DFT results

2-atom Bi cluster on the Ti(0001) surface (minimum-energy surface-parallel geometry) was studied in DFT (PBEsol) (remark: the program warned about an electronic state; the slab's magnetism may be an artefact), where its shortest Bi-Bi distance within the cluster equals 3.28 Å, its shortest distance to a surface Ti atom equals 2.72 Å, its net Hirshfeld spin moment on the cluster equals 0.0 μB and its adhesion energy against the free cluster frozen in this shape (positive if bound) equals 7.27 eV.
Within r2SCAN+rVV10, a 4-atom Bi cluster on Cu(111) (lowest heaped or upright form) is found to have a shortest Bi-Bi distance within the cluster of 3.07 Å, a shortest distance to a surface Cu atom of 2.65 Å, a net Bader charge on the cluster of 0.42 e, a net Hirshfeld spin moment on the cluster of 0.0 μB and an adhesion energy against the free cluster frozen in this shape (positive if bound) of 3.57 eV.
Within r2SCAN+rVV10, a 5-atom Bi cluster on Si(100)-(2×1), with one H on each dimer atom (lowest heaped or upright form) is found to have a shortest Bi-Bi distance within the cluster of 2.95 Å, a shortest distance to a surface H atom of 2.88 Å, a net Bader charge on the cluster of 0.15 e, a net Hirshfeld spin moment on the cluster of 0.8 μB and an adhesion energy against the free cluster frozen in this shape (positive if bound) of 0.69 eV.
Within r2SCAN+rVV10, Bi_3 supported on the 0.25 ML (2×2) phase of hcp-bound O on Ru(0001) (minimum-energy surface-parallel geometry) (remark: the slab's magnetism may be an artefact) is found to have a shortest Bi-Bi distance within the cluster of 3.31 Å, a shortest distance to a surface Ru atom of 2.69 Å, a net Bader charge on the cluster of 0.99 e, a net Hirshfeld spin moment on the cluster of 0.0 μB and an adhesion energy against the free cluster frozen in this shape (positive if bound) of 7.73 eV.